With r2SCAN meta-GGA, we obtain for Ga4Al3P6As (R3m) (+1% biaxial strain in the (10-10) plane) a cell length c of 67.22 Å, a density of 3.511 g cm⁻³, a ⟨d_NN⟩ of 2.378 Å, a d_min(As–first shell) of 2.412 Å, a maximum first-shell As–neighbour separation r_max of 2.468 Å and a perpendicular strain ε_⊥ along the (10-10) normal of -0.574 %.

Calculations on RhPdAs (P4/nmm) (+0.8% uniaxial strain along [100]) with r2SCAN meta-GGA yield a cell length c of 6.160 Å, a density of 10.10 g cm⁻³, a ⟨d_NN⟩ of 2.410 Å, a d_min(Pd–first shell) of 2.396 Å, a maximum first-shell Pd–neighbour separation r_max of 2.396 Å and a mean transverse normal strain of -0.271 %.

With r2SCAN meta-GGA, we obtain for Cd2SeTe (No. 115) (+1% uniaxial strain along [100]) a cell length c of 6.280 Å, a density of 5.583 g cm⁻³, a ⟨d_NN⟩ of 2.721 Å, a d_min(Te–first shell) of 2.816 Å, a maximum first-shell Te–neighbour separation r_max of 2.818 Å and a mean transverse normal strain of -0.358 %.

Calculations on AsBaFHg (No. 129) with r2SCAN meta-GGA (remark: doubtful) yield a cell length c of 9.310 Å.

Calculations on 3R graphite (carbon) (+0.5% uniaxial strain along [11-20]) with r²SCAN+rVV10 yield a cell length c of 10.03 Å, a density of 2.272 g cm⁻³, a ⟨d_NN⟩ of 1.419 Å, a d_min(C–first shell) of 1.419 Å, a maximum first-shell C–neighbour separation r_max of 1.423 Å and a mean transverse normal strain of -0.018 %. When unstrained C (graphite, P63/mmc) is measured, the density is 2.22 g/cm³ (true density). When unstrained C (graphite, rhombohedral, R-3m) is measured, a = 2.46, c = 10.06 Å.

Calculations on AgAlSc4Se8 (No. 111) (-1.2% uniaxial strain along [100]) with HSE06 hybrid DFT yield a cell length c of 11.53 Å, a density of 3.820 g cm⁻³, a ⟨d_NN⟩ of 2.489 Å, a d_min(Ag–first shell) of 2.677 Å, a maximum first-shell Ag–neighbour separation r_max of 2.677 Å and a mean transverse normal strain of 0.501 %.

Calculations on Ag4LaO4Y3 (No. 107) (-2% biaxial strain in the (100) plane) with r2SCAN meta-GGA yield a cell length c of 14.81 Å, a density of 6.737 g cm⁻³, a ⟨d_NN⟩ of 2.437 Å, a d_min(Y–first shell) of 2.208 Å, a maximum first-shell Y–neighbour separation r_max of 2.212 Å and a perpendicular strain ε_⊥ along the (100) normal of 0.960 %.

Calculations on stannite-type CZGSe (+2% biaxial strain in the (100) plane) with r2SCAN meta-GGA yield a cell length c of 11.41 Å, a density of 5.456 g cm⁻³, a ⟨d_NN⟩ of 2.420 Å, a d_min(Zn–first shell) of 2.487 Å, a maximum first-shell Zn–neighbour separation r_max of 2.487 Å and a perpendicular strain ε_⊥ along the (100) normal of -2.384 %. Measurements on unstrained Cu2ZnGeSe4 (I-42m) find c = 11.04 Å (reported as stannite, Cu/Zn disorder likely, X-ray diffraction). Measurements on unstrained Cu2ZnGeSe4 (stannite, I-42m) find a density of 5.52 g/cm³ (X-ray).